First-principles data

NbMoC [P3m1], (0001) surface | r2SCAN | γ_surf: 2.66 J/m2
orthorhombic AlPt2(001) surface [Pnma] | r2SCAN | γ_surf: 1.79 J/m2
trigonal I2Sn(01-13) surface [P-3m1] | r2SCAN+rVV10 | γ_surf: 0.17 J/m2
cubic B6Ra(111) surface [Pm-3m] | r2SCAN+rVV10 | γ_surf: 2.04 J/m2
cubic Al3O6Sr2(110) surface [I-43m] | r2SCAN | γ_surf: 1.11 J/m2
trigonal Bi18CIn4NiZr30(10-11) surface [P31m], spin-unpolarized | r2SCAN | γ_surf: 1.19 J/m2
full-Heusler Pd2ScSn(331) surface | r2SCAN | γ_surf: 1.35 J/m2
trigonal B6Hf3Pb2Ta(0001) surface [P3m1] | r2SCAN | γ_surf: 0.10 J/m2
orthorhombic CuO3Sc(111) surface [Pnma] | r2SCAN | γ_surf: 1.45 J/m2
monoclinic Al3O6Rh(110) surface [Pc] | r2SCAN | γ_surf: 1.82 J/m2
orthorhombic Be4CdTe5(010) surface [Cmc21] | r2SCAN+rVV10 | γ_surf: 0.47 J/m2
tetragonal Ge2Ir2La(111) surface [P4/nmm] | r2SCAN | γ_surf: 1.42 J/m2
orthorhombic AlCo4Ni4Pt(010) surface [Cmmm] | r2SCAN | γ_surf: 2.09 J/m2
Cu2HfI6 [P21/c], (302) surface | r2SCAN+D4 | γ_surf: 0.17 J/m2
CaMg5MnO8 [Immm], (110) surface | r2SCAN | γ_surf: 1.00 J/m2
Pd3Au3Zn2Al4 [P4/mmm], (116) surface | r2SCAN | γ_surf: 1.02 J/m2
trigonal Ga2GeNi2(10-10) surface [P-3m1], spin-unpolarized | r2SCAN | γ_surf: 1.13 J/m2
cubic GaNi7(110) surface [Fm-3m] | r2SCAN | γ_surf: 2.30 J/m2
orthorhombic Ge2S6Sr7(110) surface [Fmm2] | r2SCAN | γ_surf: 0.35 J/m2
orthorhombic Al3CuN5P(041) surface [C2221] | r2SCAN (remark: may be polar) | γ_surf: 2.48 J/m2
tetragonal GeS2(110) surface [I41/a] | r2SCAN | γ_surf: 0.11 J/m2
hexagonal AlB4Mg(11-24) surface [P6/mmm] | r2SCAN+rVV10 | γ_surf: 2.31 J/m2
monoclinic N8Sc4SiZr2(001) surface [C2/m] | r2SCAN | γ_surf: 1.17 J/m2
monoclinic Pd2SbSi(001) surface [P21/m] | r2SCAN | γ_surf: 0.52 J/m2